r²SCAN predicts that NbMo2Al8 [C2/m, No. 12] has a density of states within about 0.4 eV of the Fermi level of 0.351 states/eV per atom.
r²SCAN+SOC predicts that Ba2Au [I4/mmm, No. 139] has a density of states within about 0.4 eV of the Fermi level of 0.889 states/eV per atom.
GGA-PBEsol predicts that a neutral Pt-on-Ta antisite in TiTaCo4Pt2 [Pmm2] (32-atom cell) has a density of states within about 0.4 eV of the Fermi level of 0.956 states/eV per atom, a spin polarisation near the Fermi level of -42.96 %, a net spin moment of the cell of 14 μB and a largest spin moment on one atom of 1.168 μB.
GGA-PBEsol predicts that a neutral Mo-on-V antisite in VMo2 [Cmcm] (36-atom cell) has a density of states within about 0.4 eV of the Fermi level of 0.574 states/eV per atom.
rev-vdW-DF2 gives SrCaGaSi [Amm2] a density of states within about 0.4 eV of the Fermi level of 0.425 states/eV per atom.
r²SCAN+SOC gives an arsenic substitutional on sulfur (next to 2 Sn and 1 Zr) in ZrTiSn2S8 [P2/m, No. 10] (1-in-16 replacement) a density of states within about 0.4 eV of the Fermi level of 0.240 states/eV per atom.
r²SCAN+rVV10 predicts that a mercury substitutional on aluminum in HfNb2Al2 [P4/mbm, No. 127] (1-in-12 replacement) has a density of states within about 0.4 eV of the Fermi level of 0.660 states/eV per atom.
LDA (VWN) predicts that NbWRh2Ni4 [Cmmm, No. 65] has a density of states within about 0.4 eV of the Fermi level of 0.933 states/eV per atom.
HSE predicts that UAuCu4 [F-43m, No. 216] (remark: not the ground state; doubtful: the cells may be in different spin or electronic states, so their differences needn't come from the stated change) has a density of states within about 0.4 eV of the Fermi level of 0.737 states/eV per atom, a spin polarisation near the Fermi level of 52.39 % and a largest spin moment on one atom of 1.789 μB.
r²SCAN+SOC predicts that a neutral Ge interstitial in LaYRh2Ge4 [C2/m] (32-atom cell) has a density of states within about 0.4 eV of the Fermi level of 0.324 states/eV per atom.
HSE gives a hafnium substitutional on lanthanum (8-fold site) in La4CuO7 [C2/m, No. 12] (8.33% Hf substitution) a density of states within about 0.4 eV of the Fermi level of 0.034 states/eV per atom.
DFT-LDA gives Pd2NiPt3Si4 [Amm2] a density of states within about 0.4 eV of the Fermi level of 0.188 states/eV per atom.
GGA-PBEsol predicts that Ti2Zr2MoC5 [R3m, No. 160] has a density of states within about 0.4 eV of the Fermi level of 0.272 states/eV per atom.
HSE predicts that a neutral indium antisite on the lanthanum site in LaInO [P4/nmm, No. 129] (24-atom supercell) has a density of states within about 0.4 eV of the Fermi level of 0.307 states/eV per atom.
GGA-PBEsol gives a neutral iron antisite on the zirconium site in C15 ZrFe2 (24-atom supercell) a density of states within about 0.4 eV of the Fermi level of 0.983 states/eV per atom, a spin polarisation near the Fermi level of -19.66 %, a net spin moment of the cell of 27.65 μB and a largest spin moment on one atom of 2.733 μB.
r²SCAN gives a silicon substitutional on germanium in CaCoMnGe2 [I-4m2, No. 119] (1-in-10 replacement) (remark: doubtful) a density of states within about 0.4 eV of the Fermi level of 0.407 states/eV per atom, a spin polarisation near the Fermi level of 10.38 %, a net spin moment of the cell of 11.69 μB and a largest spin moment on one atom of 3.488 μB.